Computed values

GaInO3 (R3c, No. 161), lead-for-indium substitution, 12.5% Pb
functional: PBE
cell parameter a: 5.353 Å
unit-cell edge length c: 14.03 Å
mean distance between the dopant and its 6 nearest neighbours: 2.333 Å
relative change in volume per atom: 1.175 %